Simulation summary

* SiOCH model surface of methylated a-SiO2 (2.8 Si-CH3/nm², 1.4 OH/nm²), H2O adsorbed on a full inhibitor layer of (dimethylamino)trimethylsilane (bound by SiMe3(NMe2) + H* → SiC3H9* + C2H7N; 0.7 per nm²), 1.45 nm² surface unit cell: r2SCAN+rVV10 (remark: one patch of a glass that a learned potential made; the slab may have a lower form) shortest H–O distance between the molecule and the surface (H in the molecule, O in the surface) 2.17 Å, Q_Bader(adsorbate) -0.02 e